First-principles data

Formula, System, Functional, Remark, Transition-state interatomic distance of the Al–O bond made in the reaction [angstrom], Transition-state interatomic distance of the C–O bond made in the reaction [angstrom], TS bond length of the Al–C bond that is cleaved [angstrom], Lower bound on the imaginary frequency of the transition state [1/cm]
"hydroxylated α-Al2O3(0001), with 15.3 bridging OH per nm²", "reaction O-AlMeCl* + O3 → O-AlCl(OOOMe)* (oxidant's insertion; following O-H* + AlMe2Cl → O-AlMeCl* + CH4; the grafted Al is bonded to one O and two OH of the surface), 1.37 nm² cell", r²SCAN+rVV10, the saddle covers only a later part of the step, 1.92, 2.43, 3.76, 119